Calculated properties

Compound; Space group; Case; Theory; E_vac − E_VBM [eV]
Mg2Cd3Se2Te3; #119; (100) slab, 6.7 Å film; r2SCAN; 5.77
SrRh2O6; #162; (11-20) slab, 5.2 Å film; r2SCAN; 5.67
TiP2O6F2; P-3m1; sheet, 2 layers; mTASK; 8.10
CsVCl6; #216; (110) slab, 10.6 Å film; HISS; 8.52